Simulation summary

At the DFT (PBEsol) level, Ag substituting for Cu (site 3 of 3) in ScHf2Cu9 in C2/m (1 in 27) shows a mean density of states in a window of roughly ±0.4 eV centred on EF of 0.813 states/eV per atom.
According to optPBE-vdW, PdNb₂S₄ in P1̄ has a mean density of states in a window of roughly ±0.4 eV centred on EF of 0.532 states/eV per atom.
According to r2SCAN+rVV10+SOC, L10 RhV has a mean density of states in a window of roughly ±0.4 eV centred on EF of 1.031 states/eV per atom.
At the HSE06 hybrid DFT level, neutral Li at an interstitial site in Al₄N₂PAs in P3m1 (supercell of 32 atoms) shows a mean density of states in a window of roughly ±0.4 eV centred on EF of 0.109 states/eV per atom.
When Fe5Si3 (Mn5Si3 type, P63/mcm) is measured, the ordered moment is 1.05 μB (for Fe, one of two inequivalent Fe sites). According to WC, Fe₅Si₃ in Im3̄m has a mean density of states in a window of roughly ±0.4 eV centred on EF of 0.620 states/eV per atom, a spin polarization ratio near the Fermi energy of 27.85 % and a largest atomic spin magnetic moment of 2.387 Bohr magnetons.
At the DFT (PBEsol) level, a neutral Al vacancy defect (site 1 of 6) in Al₃NAsSb in Cm (supercell of 36 atoms) shows a mean density of states in a window of roughly ±0.4 eV centred on EF of 0.197 states/eV per atom.
According to HSE06 hybrid DFT, a Sc substitutional on Ti in IrTiSi in Pnma (on 1 of 8 sublattice sites) (remark: doubtful: the cells may differ in a second way, such as a distortion that only some of them made, so their differences needn't come from the stated change) has a mean density of states in a window of roughly ±0.4 eV centred on EF of 0.339 states/eV per atom.
According to DFT (PBEsol), a neutral Hf vacancy defect (site 1 of 3) in VHf₃C₂As₂ in P3m1 (supercell of 32 atoms) has a mean density of states in a window of roughly ±0.4 eV centred on EF of 0.472 states/eV per atom.
At the rMS-RPBEl level, a Ti substitutional on Si (4-fold site) in Pt₂Si₃ in P6₃/mmc (on 1 of 18 sublattice sites) shows a mean density of states in a window of roughly ±0.4 eV centred on EF of 0.287 states/eV per atom.
According to r2SCAN meta-GGA, Fe6Co4PtNi in P4mm has a mean density of states in a window of roughly ±0.4 eV centred on EF of 0.576 states/eV per atom, a spin polarization ratio near the Fermi energy of -55.75 % and a largest atomic spin magnetic moment of 3.274 Bohr magnetons.
According to MS-B86bl, LaCo2BP in I4mm has a mean density of states in a window of roughly ±0.4 eV centred on EF of 0.547 states/eV per atom.
At the r2SCAN meta-GGA level, a neutral Cu vacancy defect in CuCo₃ in P4/mmm (supercell of 32 atoms) shows a mean density of states in a window of roughly ±0.4 eV centred on EF of 0.734 states/eV per atom, a spin polarization ratio near the Fermi energy of -65.01 %, a total spin magnetic moment of the cell of 43.74 Bohr magnetons and a largest atomic spin magnetic moment of 1.951 Bohr magnetons.
At the DFT (PBEsol) level, neutral Ge on the Mo site in MoNb₄Ge₃ in C2/c (supercell of 32 atoms) shows a mean density of states in a window of roughly ±0.4 eV centred on EF of 0.575 states/eV per atom.
At the DFT-LDA level, ordered Mg₂.₅Zn₀.₅In in C2/m shows a mean density of states in a window of roughly ±0.4 eV centred on EF of 0.383 states/eV per atom.
At the DFT-LDA level, a N substitutional on O in In₂Y₆CO in Fm3̄m (on 1 of 4 sublattice sites) shows a mean density of states in a window of roughly ±0.4 eV centred on EF of 0.383 states/eV per atom.
According to BEEF-vdW, a Mg substitutional on Nb in A15 RhNb₃ (on 1 of 24 sublattice sites) has a mean density of states in a window of roughly ±0.4 eV centred on EF of 0.884 states/eV per atom.